Calculated properties

Q: What does B3LYP-D4/C-PCM give for the first intermediate along the pathway for aqueous Al–As cleavage by HF in AlAs modeled as the Al(OH)2(H2O)-AsH2 cluster (3 further explicit waters, etchant at 1 mol/L, a path on which the metal first binds the new group; at this point: with the bond whole and a new group other than water on the metal)?
A: The Al-As distance (bond to the leaving group) is 2.445 Å, the Al-F distance (new bond) is 1.711 Å and the angle between the new bond and the bond to the leaving group is 113 degrees.

Task: estimate the PBE0-D3(BJ) on r2SCAN+rVV10 geometries result for the reaction Ga-O + H2O → Ga-OH + H-O of one molecule with one Ga-O bond in a-InGaZnO4 (attack at Ga with 4 O nearest neighbors, breaking a typical 1.84 Å bond to O, which has 2 Ga and 1 Zn neighbors and bond angles of 118° and 122° with that bond) (remark: not checked against measurements; a learned potential made the glass; other bonds change too; the search is unsure in glasses with a metal; includes a lasting rearrangement of the glass).
Answer: energy of the molecule beside the bond before it reacts (relative to the free gas and the empty glass) 1.37 eV

Task: estimate the DFT-r2SCAN result for hafnium at the silicon position (Hf_Si) in RuSi [Pm-3m, No. 221] (remark: not checked against measurements).
Answer: solution energy (against bulk Hf and bulk Si) -0.27 eV

Q: What does r2SCAN+rVV10 give for one HCl molecule in a-TiSi2O6 (at one cell's bottleneck, in a ring of 1 Ti, 7 Si and 8 O atoms, centred 1.75 Å from the nearest atom of the undisturbed glass, closest contact H to O 1.73 Å, at the transition state) (remark: a learned potential made the glass; for the intact gas, which may also react with the glass)?
A: The Bader charge of the molecule is -0.01 e, the bond length in the molecule is 1.298 Å, the largest displacement of an atom of the glass is 1.12 Å and the strain energy of the glass is 0.75 eV.

Q: What does rev-vdW-DF2//r2SCAN+rVV10 give for the etch step (*Cl)2(*O)2AlCl → the surface without it + AlCl3(g) (AlCl3 leaving; once the site has reacted with 3 HCl) on bare α-Al2O3(1-102) slab (in-plane cell area of 1.22 nm²) (remark: not checked against measurements; a lower path may exist; other bonds change too; the products lie above the transition state; the saddle covers only part of the step)?
A: The overall barrier (largest rise from any state to a later one, desorption included) is 2.71 eV.

Q: What does RPBE on rescaled rev-vdW-DF2 geometries give for S absorbed interstitially below the stepped Rh(211) surface (S: 1.4 at./nm², strongest-binding site ≤ 2.15 Å deep) (remark: the same calculation in rev-vdW-DF2 missed its lab check on pure metals; a host atom moved far off its site)?
A: The absorption energy (S taken from gaseous H2S minus H2, negative if exothermic) is 0.41 eV and the energy relative to S on the surface is 2.44 eV.

Q: What does LAK on r2SCAN geometries give for an H atom (of a hydroxyl; nearest O at 0.994 and 1.71 Å; its O has In at 2.11 Å (which has 5 O), In at 2.28 Å (6 O)) at interstitial H (charge +1; as a hydroxyl; nearest metals Zn at 2.5 Å, In at 2.6 Å, In at 2.6 Å, Zn at 2.7 Å and In at 2.8 Å) in a-InZnO (In:Zn = 2:1) (remark: such values missed their lab check, which had only other elements; a learned potential made the glass)?
A: The quadrupole coupling C_Q of ²H is 0.202 MHz and the field-gradient asymmetry η is 0.06.

Q: What does DFT-r2SCAN give for an O atom (neighbours In at 2.10 Å (which has 5 O), In at 2.13 Å (6 O), In at 2.25 Å (6 O), In at 2.42 Å (5 O); 3.06 Å from the defect) at an O vacancy with one H 3.6 Å away (charge 0; as H on metal; the missing O was bonded to 4 In; the metals nearest to the vacant site are In at 2.0 Å, In at 2.2 Å, In at 2.4 Å, In at 2.5 Å and In at 3.5 Å) in a-InZnO (In:Zn = 5:1) (remark: not checked against measurements; a learned potential made the glass; it may ionize in a larger cell; this form is never the stable one in HSE06)?
A: The isotropic ¹⁷O hyperfine coupling is -43.4 MHz, the principal ¹⁷O hyperfine value (smallest in size) is -36.4 MHz, the principal ¹⁷O hyperfine value (middle in size) is -36.7 MHz and the principal ¹⁷O hyperfine value (largest in size) is -57.1 MHz.

Q: What does PBEsol ΔSCF on r2SCAN+rVV10 geometries give for a surface Hf atom (bonded to 6 O; 2.3 Å below the adsorbate-free surface's top heavy atom) beside intact adsorbed hexafluoroacetylacetone (enol) on hydroxylated m-HfO2(-111) with 2.3 terminal OH, 2.3 bridging OH and 2.3 H2O per nm² (θ = 0.76 nm⁻²) (remark: its lab check passed, but had no case like this; its calibration, in a metal, may not carry over; at best metastable, as a reacted form is lower; a bond of the surface opens; less sure for a transition metal in a compound)?
A: The core-level Hf 4f7/2 binding energy (from the vacuum level of the adsorbate-free surface, calibrated to one measured line) is 20.59 eV.

Task: estimate the DFT-r2SCAN result for Cu on In's site in zinc-blende InP [F-43m] (net spin 1 μB at charge -1 and 0 μB at charge -2) (remark: this method missed its lab check).
Answer: transition level above valence band (-1/-2) 0.54 eV and transition level below conduction band (-1/-2) 0.48 eV

Task: estimate the r2SCAN+rVV10 result for a C atom (bonded to 2 H, C and Si) of intact adsorbed (3-aminopropyl)triethoxysilane on Ru(0001) (clean surface) (θ = 0.63 nm⁻²).
Answer: shortest bond length C-H 1.10 Å, longest bond length C-H 1.14 Å, bond length C-C 1.53 Å, bond length C-Si 1.85 Å and height above the adsorbate-free surface's top heavy atom 2.7 Å

Task: estimate the PBE0-D3(BJ)//ωB97X-D3(BJ) result for the ligand redistribution TiH2Br2(g) + SiH4(g) → TiH3Br(g) + SiH3Br(g) (remark: not checked against measurements).
Answer: reaction enthalpy at 298 K 125.1 kJ/mol

Q: What does LAK on r2SCAN geometries give for a Ga atom (with a share of the trapped electrons; neighbours O at 1.83, 1.86 and 1.91 Å; nearest metal Zn at 2.49 Å; 1.57 Å from the defect) at an O vacancy (charge 0; the missing O was bonded to 2 Ga and 1 Zn; nearest metals Ga at 1.5 Å, Ga at 1.6 Å, Zn at 1.6 Å, Zn at 3.7 Å and Ga at 3.8 Å) in a-GaZnO (Ga:Zn = 2:1) (remark: such values missed their lab check; a learned potential made the glass; the sign means little, as η is near 1)?
A: The quadrupole coupling C_Q of ⁷¹Ga is 13.4 MHz and the field-gradient asymmetry η is 0.92.

Task: estimate the binary-encounter-Bethe (BEB) theory on G0W0 levels//ωB97X-D3(BJ) result for gaseous AlMe(hfac) (name: (hexafluoroacetylacetonato)(methyl)aluminium) (remark: not checked against measurements).
Answer: electron-impact ionization rate coefficient (Maxwellian electrons, kT = 2 eV) 3.7e-16 m³/s, electron-impact ionization rate coefficient (Maxwellian electrons, kT = 3 eV) 2.8e-15 m³/s, electron-impact ionization rate coefficient (Maxwellian electrons, kT = 5 eV) 2e-14 m³/s and electron-impact ionization rate coefficient (Maxwellian electrons, kT = 10 eV) 1.2e-13 m³/s

Q: What does optB88-vdW//rev-vdW-DF2 give for atomic O adsorbed on the Al-terminated (110) surface of D0₂₃ ZrAl3 (A = 1.47 nm²) (remark: not checked against measurements; the surface itself rearranges; at best metastable in rev-vdW-DF2; lies above a mixture of thinner and denser layers in rev-vdW-DF2)?
A: The mean formation energy per adsorbate (10.2 per nm², against O2(g)) is -4.51 eV and the mean formation energy per adsorbate (14.3 per nm², against O2(g)) is -4.57 eV.

Q: What does HSE06 on r2SCAN geometries give for a Zn atom (neighbours O at 1.91, 1.91 and 2.15 Å; nearest metal Ga at 2.78 Å; 1.67 Å from the defect) at an O vacancy holding one H (charge 0; as H on metal; the missing O was bonded to 1 In, 1 Ga and 1 Zn; nearest metals Zn at 1.7 Å, Ga at 1.8 Å, In at 2.3 Å, Zn at 3.4 Å and Zn at 3.5 Å) in a-InGaZnO (In:Ga:Zn = 5:1:6) (remark: a learned potential made the glass; it may ionize in a larger cell; this form is never the stable one in HSE06)?
A: The net s spin on the atom (in its PAW sphere) is 0.029 electrons, the net p spin on the atom (in its PAW sphere) is 0.043 electrons and the net d spin on the atom (in its PAW sphere) is 0.016 electrons.

Q: What does DFT-PBEsol give for a pair made of oxygen at the nitrogen position and silicon at the boron position (O_N–Si_B) in h-BN (at the measured lattice, charge -2, C1 symmetry, atom: the defect's O, with 2 B as neighbours)?
A: The single-atom (Einstein) wavenumber (stiffest axis, with all other atoms held) is 850 cm-1.

Q: What does optB88-vdW//rev-vdW-DF2 give for the reaction NiH(tmeda)Cl* → Ni(tmeda)Cl* + H* on Ni(111) (tmeda: tetramethylethylenediamine) (remark: the same calculation in rev-vdW-DF2 missed its lab check)?
A: The activation barrier from the adsorbed reactant is 0.23 eV.

Q: What does HISS give for N on O's site in amorphous Ga-Zn oxide (Ga:Zn = 1:2) (remark: a learned potential made the glass; not checked against measurements, and a related check on crystals missed)?
A: The standard deviation over sites of the transition level (+1/-1) is 0.27 eV and the standard deviation over sites of the transition level above valence band (+1/-1) is 0.30 eV.

Q: What does PBEsol on r2SCAN geometries give for Co_i in amorphous Ga2O3 (ensemble mean over amorphous models, lowest-energy site in each) (remark: not checked against measurements; a learned potential made the glass; this method may prefer other sites)?
A: The transition level above valence band (+3/+2) is 0.53 eV.

Task: estimate the DFT-HSE06 result for a near-interface V_Si in the HfO2/SiO2/Si(110) gate stack (6.5 Å into the Si from interface 4, the lower (110) face of Si against SiO2, at a site bonded to 4 Si) (remark: one site in one model).
Answer: net spin moment (charge state 0) 0.00 μB and shortest distance across the vacancy, Si-Si (charge state 0) 2.82 Å

Q: What does BEEF-vdW on rev-vdW-DF2 geometries give for an ordered monolayer of the alkyne C8H6 (R-C≡CH → RCC* + ½ H2, R = phenyl) on unmodified cobalt (0001) (packing density 3.17 molecules/nm², 1 per supercell) (remark: this kind of calculation missed its lab check; such changes were mostly too negative)?
A: The change in work function on coating is -1.04 eV.

Task: estimate the HSE06 ΔSCF on r2SCAN geometries result for an O atom (neighbours Ga at 1.85 Å (which has 4 O), Ga at 1.85 Å (5 O), Ga at 2.06 Å (4 O); 2.12 Å from the defect) at an O vacancy holding two H (charge 0; as two H on metals; the missing O was bonded to 3 Ga; nearest metals Ga at 1.6 Å, Ga at 2.0 Å, Ga at 2.1 Å, Ga at 3.0 Å and Ga at 3.6 Å) in amorphous Ga2O3 (remark: not checked against measurements; a learned potential made the glass).
Answer: core-level O 1s binding-energy shift (relative to its element's mean in the defect-free film) -0.23 eV

Q: What does r2SCAN+rVV10//rev-vdW-DF2 give for SiF2N(CH3)2* scission to SiFN(CH3)2* + F* on Si-terminated ZrSi2 (021) (axis convention c < a < b) (remark: the same calculation in rev-vdW-DF2 missed its lab check)?
A: The activation barrier from the adsorbed reactant is 1.32 eV.